DFT results

## [TaOF<sub>2</sub>(OH)<sub>3</sub>]²⁻(aq), singlet state, octahedral geometry
B3LYP-D4/C-PCM with no outer waters results
highest harmonic wavenumber: 3819 cm-1

## single Rh vacancy at the mixed Al/Rh-terminated RhAl(110) surface (CsCl type), unreconstructed surface
r2SCAN meta-GGA results
remark: not checked against measurements
Vineyard attempt frequency (along [001]): 21 THz
magnitude of the saddle's imaginary frequency (along [001]): 3.1 THz

## MoO<sub>2</sub>Cl<sub>2</sub> on Cl-terminated Si<sub>0.5</sub>Ge<sub>0.5</sub>(100)-(2×1), with one Cl per dimer atom, coverage 0.82 per nm², reacted: MoO2Cl3 (with Cl from the surface, on Si)
ωB97M-V//r2SCAN+rVV10 results
remark: not checked against measurements; one random arrangement of the alloy; other products may be lower
reactive adsorption energy from the gas (negative if exothermic): -0.49 eV

## C<sub>2</sub>H<sub>5</sub>* → C<sub>2</sub>H<sub>4</sub>* + H* on the Mo/N-terminated β-Mo<sub>2</sub>N(001) surface
r2SCAN+rVV10//rev-vdW-DF2 results
remark: the same calculation in rev-vdW-DF2 missed its lab check
activation barrier from the adsorbed reactant: 0.52 eV